Calculated properties

According to GFN1-xTB (tight binding), Si8C3Ge5 [Cm] has a cell volume per atom of 18.5 Å3/atom.

At the PBE level, SmTiO2S [P4/mmm] shows a cell volume per atom of 15.2 Å3/atom.

At the PBEsol level, Nb3WO8 [P2/m] (under uniaxial strain of -1% in the [010] direction) shows a cell volume per atom of 11.4 Å3/atom.

At the GFN1-xTB (tight binding) level, HfZr3Se8 [I-42m] shows a cell volume per atom of 24.2 Å3/atom.